{"compound": "Ba5Al5P", "space_group": "P-6m2", "system": "Sr substituting for Ba (9-fold site), 1 in 15", "method": "HSE06 hybrid DFT", "remark": "doubtful: it includes the strain energy of another functional's geometry", "ΔE_sub [eV]": 0.19}